{"compound": "NiCu", "system": "(001) film, about 12 Å thick", "method": "DFT-r2SCAN", "net magnetic moment μ [μ_B/atom]": 0.18}
{"compound": "Sc4Mn4Si3Ge", "space_group": "Pm", "method": "DFT-r2SCAN", "net magnetic moment μ [μ_B/atom]": 1.13}